Relaxed structures from a DFT study of a free-standing (101) film of 6 cation layers cut from anatase (I41/amd) TiO2; 2×1 cell, bare, doped with 2 Gd for Ti and 1 O vacancy per 39 Å² cell

They can include metastable forms, forms that only their symmetry keeps from distorting, and reference structures, such as a clean host or a free molecule. Many lattices were held, and may come from another functional. Learned potentials proposed many of the starting structures, and made any amorphous part.

A film (2 Gd, 47 O and 22 Ti atoms), relaxed in r2SCAN+rVV10:
71
Lattice="7.5494 0 0 1.8873 5.1251 0 0 0 34.2" pbc="T T F"
O 3.722 2.958 6.979
O 7.496 2.958 6.979
O 5.609 5.07 7.629
O 9.384 5.07 7.628
Ti 3.722 4.558 7.84
Ti 7.496 4.558 7.839
O 1.835 1.397 8.381
O 5.609 1.396 8.382
Ti 3.722 1.779 8.397
Ti 7.497 1.779 8.396
O 3.721 3.624 9.347
O 7.498 3.623 9.347
O 3.722 1.376 10.435
O 7.498 1.376 10.435
Ti 3.724 3.124 11.272
Ti 7.498 3.125 11.27
O 1.836 3.53 11.36
O 5.611 3.531 11.357
O 3.723 5.024 11.91
O 7.498 5.024 11.907
Ti 3.723 0.265 12.006
Ti 7.498 0.265 12.004
O 3.726 2.086 12.817
O 7.495 2.086 12.816
O 5.612 5.023 13.955
O 9.383 5.024 13.955
Ti 3.723 1.699 14.729
Ti 7.497 1.704 14.725
O 1.835 2.092 14.845
O 5.611 2.087 14.856
O 3.723 3.569 15.417
O 7.497 3.57 15.419
Ti 1.837 3.934 15.546
Ti 5.609 3.936 15.553
O 3.714 0.651 16.308
O 7.508 0.65 16.307
O 1.836 3.599 17.468
O 5.609 3.605 17.47
Ti 3.726 0.308 18.21
Ti 7.495 0.315 18.199
O 5.611 0.705 18.331
O 1.836 0.684 18.368
O 3.721 2.163 18.94
O 7.5 2.152 18.953
Ti 1.837 2.528 19.082
Ti 5.611 2.53 19.093
O 1.801 4.379 19.794
O 5.652 4.379 19.803
O 1.856 2.244 21.013
O 5.582 2.218 20.997
Ti 1.825 4.107 21.676
Ti 5.609 4.092 21.707
O 3.734 4.558 21.759
O 7.496 4.481 21.875
O 7.49 0.831 22.46
O 3.734 0.786 22.639
Ti 1.85 1.194 22.656
Ti 5.624 1.225 22.682
O 5.559 3.031 23.273
O 1.914 3.082 23.339
O 1.633 0.348 24.43
O 5.853 0.819 24.661
Ti 2.217 4.06 25.025
Gd 5.781 3.141 25.464
O 3.406 2.918 25.672
O 8.151 3.333 25.767
Ti 5.8 0.307 26.437
Gd 2.095 1.212 26.35
O 0.2 0.082 26.611
O 5.798 5.034 26.586
O 5.769 1.839 27.221

A film (2 Gd, 47 O and 22 Ti atoms), relaxed in r2SCAN+rVV10:
71
Lattice="7.5494 0 0 1.8873 5.1251 0 0 0 34.1" pbc="T T F"
O 3.744 2.847 6.976
O 7.518 2.847 6.976
O 1.857 4.961 7.622
O 5.632 4.962 7.622
Ti 3.744 4.449 7.833
Ti 7.519 4.449 7.836
O 1.857 1.286 8.381
O 5.632 1.286 8.382
Ti 3.744 1.67 8.395
Ti 7.519 1.67 8.395
O 3.745 3.517 9.342
O 7.519 3.515 9.344
O 3.743 1.272 10.434
O 7.519 1.271 10.436
Ti 3.743 3.021 11.264
Ti 7.519 3.021 11.27
O 1.856 3.429 11.355
O 5.631 3.428 11.356
O 3.743 4.919 11.912
O 7.519 4.92 11.909
Ti 3.744 0.159 12.011
Ti 7.519 0.162 12.008
O 3.743 1.986 12.813
O 7.52 1.985 12.817
O 1.851 4.925 13.96
O 5.634 4.929 13.957
Ti 3.743 1.608 14.717
Ti 7.52 1.606 14.731
O 1.856 1.993 14.853
O 5.632 1.997 14.851
O 3.741 3.476 15.413
O 7.52 3.469 15.435
Ti 1.857 3.842 15.556
Ti 5.629 3.834 15.563
O 3.748 0.566 16.306
O 7.519 0.553 16.31
O 1.872 3.513 17.487
O 5.606 3.518 17.468
Ti 3.739 0.242 18.189
Ti 7.523 0.225 18.213
O 1.857 0.626 18.353
O 5.631 0.613 18.354
O 7.52 2.086 18.912
O 3.738 2.06 19.028
Ti 5.636 2.437 19.111
Ti 1.847 2.457 19.11
O 1.882 4.304 19.819
O 5.631 4.304 19.77
O 5.753 2.19 21.01
O 1.697 2.172 21.058
Ti 5.671 4.145 21.649
Ti 1.825 3.978 21.722
O 3.716 4.506 21.809
O 7.568 4.587 21.787
O 3.763 0.85 22.441
Ti 5.628 1.27 22.733
Ti 1.887 1.11 22.772
O 7.479 0.53 23.082
O 5.776 3.128 23.201
O 1.883 2.95 23.379
O 2.088 0.312 24.486
O 5.3 1.169 24.644
Ti 1.99 4.376 24.884
Gd 5.445 3.554 25.361
O 7.953 3.785 25.577
O 3.161 3.267 25.739
O 7.583 0.587 26.239
Gd 2.084 1.464 26.313
Ti 5.593 0.672 26.384
O 3.799 0.159 26.781
O 5.621 2.227 27.124

A film (2 Gd, 47 O and 22 Ti atoms), relaxed in r2SCAN+rVV10:
71
Lattice="7.5494 0 0 1.8873 5.1251 0 0 0 34.5" pbc="T T F"
O 3.708 2.702 6.999
O 7.481 2.705 7.001
O 1.82 4.818 7.644
O 5.596 4.818 7.649
Ti 3.708 4.304 7.849
Ti 7.483 4.306 7.86
O 1.82 1.144 8.401
O 5.596 1.143 8.402
Ti 3.707 1.523 8.423
Ti 7.483 1.526 8.418
O 3.707 3.377 9.362
O 7.486 3.371 9.369
O 3.711 1.133 10.456
O 7.478 1.125 10.461
Ti 3.709 2.874 11.271
Ti 7.485 2.88 11.29
O 1.822 3.283 11.379
O 5.597 3.287 11.377
O 3.706 4.782 11.922
O 7.486 4.772 11.944
Ti 7.487 0.018 12.031
Ti 3.705 0.005 12.054
O 7.488 1.838 12.839
O 3.714 1.856 12.833
O 1.835 4.785 13.999
O 5.572 4.796 13.973
Ti 3.708 1.492 14.715
Ti 7.489 1.479 14.745
O 1.825 1.881 14.876
O 5.6 1.875 14.87
O 7.488 3.349 15.427
O 3.703 3.331 15.53
Ti 1.815 3.72 15.602
Ti 5.601 3.695 15.63
O 3.733 0.441 16.286
O 7.51 0.435 16.342
O 5.694 3.449 17.517
O 1.666 3.421 17.582
Ti 7.453 0.096 18.235
Ti 3.751 0.252 18.159
O 1.808 0.616 18.317
O 5.655 0.705 18.318
O 3.728 2.094 18.948
Ti 1.876 2.353 19.273
Ti 5.598 2.501 19.292
O 7.468 1.776 19.57
O 5.788 4.369 19.714
O 1.879 4.195 19.921
O 2.059 1.471 20.987
O 5.244 2.438 21.148
Ti 7.725 0.535 21.348
Gd 5.353 4.747 21.834
O 6.027 0 22.098
O 3.113 4.545 22.338
O 7.531 1.999 22.492
Ti 5.614 1.704 22.894
Gd 2.058 2.682 22.901
O 3.819 1.372 23.169
O 5.555 3.51 23.748
O 6.039 1.287 24.811
O 1.652 1.789 25.04
Ti 5.632 3.355 25.582
O 3.491 3.79 25.615
O 7.528 3.697 25.89
O 3.657 0.03 26.301
Ti 1.778 0.527 26.294
Ti 5.635 0.574 26.343
Ti 1.801 3.291 26.337
O 7.468 0.038 26.911
O 5.327 2.204 27.042
O 1.924 1.961 27.501

A film (2 Gd, 47 O and 22 Ti atoms), relaxed in r2SCAN+rVV10:
71
Lattice="7.5494 0 0 1.8873 5.1251 0 0 0 34.5" pbc="T T F"
O 3.598 2.671 6.996
O 7.376 2.673 6.993
O 5.486 4.787 7.639
O 9.261 4.786 7.64
Ti 3.6 4.272 7.853
Ti 7.372 4.274 7.851
O 1.712 1.111 8.402
O 5.486 1.111 8.397
Ti 3.599 1.494 8.417
Ti 7.374 1.493 8.41
O 3.604 3.341 9.362
O 7.368 3.341 9.36
O 3.601 1.096 10.458
O 7.371 1.097 10.451
Ti 3.599 2.837 11.286
Ti 7.371 2.851 11.28
O 5.485 3.249 11.385
O 1.711 3.256 11.364
O 3.599 4.744 11.927
O 7.372 4.744 11.928
Ti 5.482 5.106 12.046
Ti 9.264 5.108 12.016
O 3.586 1.811 12.838
O 7.384 1.81 12.83
O 9.259 4.746 13.97
O 5.485 4.756 13.987
Ti 3.604 1.424 14.748
Ti 7.366 1.449 14.727
O 1.711 1.813 14.889
O 5.484 1.841 14.852
O 3.596 3.307 15.445
O 7.374 3.289 15.466
Ti 1.716 3.669 15.557
Ti 5.483 3.662 15.623
O 3.653 0.389 16.337
O 7.319 0.387 16.303
O 5.442 3.347 17.523
O 1.746 3.376 17.51
Ti 3.586 0.053 18.238
Ti 7.353 0.113 18.181
O 1.725 0.551 18.261
O 5.473 0.458 18.427
O 7.356 1.962 18.902
Ti 1.749 2.329 19.115
O 3.606 1.901 19.185
Ti 5.517 2.303 19.263
O 5.411 4.124 19.82
O 1.786 4.219 19.854
O 1.425 1.509 20.876
O 5.835 1.923 21.205
Ti 0.215 0.178 21.465
Gd 5.581 4.174 21.992
O 3.273 4.146 22.166
O 7.951 4.542 22.241
O 3.795 1.106 22.81
Gd 1.959 2.45 22.823
Ti 5.659 1.203 23.029
O 7.621 1.233 23.118
O 5.635 2.939 23.915
O 5.317 0.024 24.815
O 2.206 2.433 25.08
Ti 5.93 3.613 25.691
O 4.198 4.684 25.737
O 7.165 2.105 26.001
Ti 1.238 1.139 26.222
Ti 5.789 0.64 26.403
Ti 3.01 3.261 26.446
O 4.727 2.342 26.567
O 1.903 4.843 26.789
O 6.607 4.569 27.178
O 2.092 1.997 27.507

A film (2 Gd, 47 O and 22 Ti atoms), relaxed in r2SCAN+rVV10:
71
Lattice="7.5494 0 0 1.8873 5.1251 0 0 0 34.6" pbc="T T F"
O 3.645 2.664 7.001
O 7.419 2.629 7.058
O 1.759 4.74 7.706
O 5.529 4.733 7.674
Ti 3.631 4.244 7.911
Ti 7.429 4.211 7.905
O 1.76 1.068 8.404
O 5.528 1.084 8.408
Ti 3.652 1.447 8.364
Ti 7.415 1.444 8.506
O 3.611 3.266 9.408
O 7.45 3.31 9.43
O 3.631 0.978 10.394
O 7.425 1.023 10.486
Ti 7.419 2.671 11.324
Ti 3.627 2.851 11.33
O 5.528 3.173 11.339
O 1.755 3.146 11.5
Ti 5.562 5.075 11.842
O 3.675 4.616 12.099
O 7.378 4.637 12.095
Ti 9.241 4.962 12.358
O 3.737 1.627 12.799
O 7.356 1.697 12.906
O 1.717 4.663 14.137
O 1.779 2.101 14.648
Ti 3.677 1.529 14.717
Ti 7.54 1.473 14.872
O 5.368 4.963 14.915
O 5.603 1.77 15.012
Ti 1.85 3.62 16.058
O 0.422 0.335 16.284
O 3.46 2.701 16.28
O 7.65 2.923 16.251
Gd 5.517 3.487 16.551
O 1.805 3.888 18.026
O 6.003 4.699 18.314
Gd 7.648 1.004 18.444
O 5.61 1.966 18.442
O 2.19 1.447 19
Ti 3.958 1.222 19.232
O 7.616 2.899 19.814
O 3.939 3.093 19.821
Ti 1.975 3.316 19.803
Ti 5.895 3.494 19.85
O 1.908 5.051 20.483
O 4.078 0.15 20.705
O 2.024 2.897 21.733
O 5.769 2.992 21.763
Ti 2.015 4.742 22.451
O 3.899 5.118 22.594
Ti 5.774 4.753 22.673
O 7.695 5.119 22.693
O 7.679 1.49 23.152
O 3.907 1.483 23.258
Ti 2.008 1.917 23.29
Ti 5.812 1.881 23.279
O 2.025 3.644 24.098
O 5.792 3.649 24.168
O 1.987 1.387 25.212
O 5.822 1.405 25.217
Ti 2.02 3.236 26.146
Ti 5.791 3.235 26.2
O 3.905 3.615 26.184
O 7.682 3.622 26.184
Ti 2.011 0.462 26.724
Ti 5.799 0.453 26.715
O 2.018 5.067 26.938
O 5.792 5.075 26.936
O 5.79 2.047 27.599
O 2.022 2.064 27.574

A film (2 Gd, 47 O and 22 Ti atoms), relaxed in r2SCAN+rVV10:
71
Lattice="7.5494 0 0 1.8873 5.1251 0 0 0 34.3" pbc="T T F"
O 3.683 2.605 6.979
O 7.481 2.598 6.975
O 1.813 4.723 7.624
O 5.58 4.719 7.609
Ti 3.7 4.208 7.838
Ti 7.471 4.203 7.802
O 1.813 1.038 8.397
O 5.58 1.049 8.362
Ti 3.699 1.428 8.394
Ti 7.468 1.417 8.417
O 3.713 3.265 9.345
O 7.468 3.304 9.331
O 7.452 1.051 10.422
O 3.709 1.027 10.457
Ti 7.475 2.792 11.214
Ti 3.705 2.797 11.27
O 1.816 3.208 11.349
O 5.592 3.207 11.365
O 3.705 4.688 11.902
O 7.467 4.686 11.987
Ti 5.587 5.064 12.027
Ti 9.359 5.031 12.088
O 3.721 1.758 12.832
O 7.512 1.778 12.773
O 1.891 4.768 13.974
O 5.441 4.721 14.063
Ti 7.521 1.529 14.64
Ti 3.664 1.381 14.733
O 5.58 1.899 14.797
O 1.876 1.997 14.805
O 7.494 3.385 15.446
Ti 5.649 3.647 15.715
Ti 1.824 3.783 15.805
O 3.698 3.062 16.048
O 7.7 0.527 16.192
O 3.746 0.363 16.419
O 5.812 2.741 17.464
O 1.509 3.713 17.625
Ti 3.974 1.829 17.83
Gd 7.253 0.922 18.298
O 2.262 1.284 18.646
O 5.013 0.703 18.82
O 3.762 3.272 19.002
Ti 1.864 2.958 19.441
Gd 5.828 3.965 19.356
O 7.611 2.693 19.602
O 1.848 4.87 20.213
O 2.133 2.753 21.384
O 5.613 3.098 21.547
Ti 1.96 4.662 21.994
O 3.844 5.037 22.229
O 7.49 5.082 22.172
Ti 5.663 4.63 22.653
O 7.56 1.386 22.751
Ti 5.684 1.776 22.898
O 3.809 1.42 23.038
Ti 1.882 1.857 22.965
O 1.825 3.52 23.779
O 5.729 3.509 24.011
O 1.872 1.204 24.874
O 5.737 1.218 24.885
Ti 1.906 3.033 25.827
O 3.788 3.397 25.888
Ti 5.672 3.018 25.989
O 7.568 3.398 25.957
Ti 5.696 0.234 26.364
Ti 1.897 0.267 26.386
O 1.913 4.873 26.591
O 5.673 4.872 26.624
O 1.917 1.849 27.252
O 5.66 1.786 27.325

A film (2 Gd, 47 O and 22 Ti atoms), relaxed in r2SCAN+rVV10:
71
Lattice="7.5494 0 0 1.8873 5.1251 0 0 0 34.8" pbc="T T F"
O 7.588 2.815 6.991
O 3.793 2.815 7.052
O 1.937 4.902 7.663
O 5.679 4.869 7.721
Ti 7.592 4.378 7.861
Ti 3.798 4.388 7.97
O 5.681 1.249 8.346
O 1.931 1.22 8.417
Ti 3.812 1.601 8.407
Ti 7.577 1.593 8.423
O 7.632 3.496 9.391
O 3.769 3.386 9.468
O 7.555 1.168 10.328
O 3.815 1.088 10.508
Ti 7.572 2.751 11.207
Ti 3.785 2.922 11.404
O 5.691 3.272 11.358
O 1.922 3.231 11.49
Ti 3.85 0.037 11.946
O 7.517 4.722 12.195
O 3.859 4.65 12.255
Ti 1.858 4.972 12.492
O 7.592 1.713 12.753
O 3.819 1.726 13.009
O 1.843 4.679 14.209
O 5.65 3.041 14.815
Gd 7.536 1.826 14.93
Ti 3.905 2.233 14.913
O 2.104 2.286 15.329
O 4.311 0.674 15.728
O 3.893 3.691 16.291
Ti 5.835 4.162 16.406
O 7.539 3.471 16.546
Ti 1.971 3.888 16.514
O 7.436 0.538 16.667
O 2.031 3.773 18.329
O 5.644 4.445 18.354
Gd 7.464 0.845 18.845
O 5.413 1.66 18.811
O 2.008 1.332 19.18
Ti 3.759 0.977 19.418
O 7.476 2.876 19.906
Ti 5.665 3.233 19.936
Ti 1.866 3.098 20.13
O 3.771 2.784 20.21
O 1.809 4.831 20.817
O 5.723 4.998 20.843
O 5.711 2.723 21.938
O 1.761 2.622 21.984
Ti 1.853 4.483 22.755
Ti 5.634 4.468 22.834
O 3.749 4.836 22.849
O 7.523 4.865 22.894
O 3.748 1.243 23.397
O 7.519 1.191 23.456
Ti 1.858 1.617 23.534
Ti 5.642 1.636 23.461
O 1.873 3.359 24.349
O 5.626 3.386 24.352
O 1.878 1.107 25.445
O 5.614 1.139 25.421
Ti 1.862 2.964 26.383
Ti 5.632 2.953 26.404
O 3.749 3.341 26.418
O 7.52 3.346 26.384
Ti 5.631 0.179 26.913
Ti 1.863 0.184 26.958
O 1.857 4.797 27.14
O 5.638 4.794 27.165
O 1.849 1.787 27.809
O 5.646 1.771 27.803
